First-principles data

O-vacancy center plus extra F in the near-interface region of the Al2O3/Ge(001) structure, 0.4 Å into the amorphous Al2O3 from interface 1, the upper (001) face of Ge against Al2O3 | HISS (remark: one site in one model; shallow levels aren't counted; includes a wider rearrangement of the stack; its depth differs with its charge) | charge state of lowest formation energy with E_F at the germanium valence band edge 1 e | charge state of lowest formation energy at the Ge conduction band minimum -1 e